## D019 Cd3Mg, r2SCAN structure
r2SCAN+SOC + Boltzmann transport with a constant relaxation time results
remark: the same calculation in r2SCAN missed its lab check on Hall coefficients for a constant mean free path
ordinary Hall effect (OHE) coefficient in a weak a-axis magnetic field at 295 K (negative for electrons): 1.59 ×10⁻¹⁰ m³/C
low-field ordinary Hall coeff. (295 K, B ∥ c, n-type negative): 0.338 ×10⁻¹⁰ m³/C
orientationally averaged weak-field ordinary Hall coefficient at 295 K: 1.17 ×10⁻¹⁰ m³/C